DFT results

With optB86b-vdW on r2SCAN geometries, we obtain for Ru solute in molybdenum silicide Mo3Si (Pm-3n, cubic) (rich limits set by the pure elements or spontaneous vacancies, ignoring other compounds) (remark: the same calculation in r2SCAN missed its lab check; this route is in doubt) an equilibrium activation energy for diffusion by the Mo vacancy mechanism, relative to its most stable site (Mo-rich limit) of 4.63 eV and an equilibrium activation energy for diffusion by the Mo vacancy mechanism, relative to its most stable site (Si-rich limit) of 4.16 eV.